Computed values

formula  space group  method  calculated direct band gap [eV]  calculated density [g/cm3]  E_compound − E_competing phases [meV atom⁻¹]
Ga2VO4  Imma  r2SCANh  0.61  5.85  54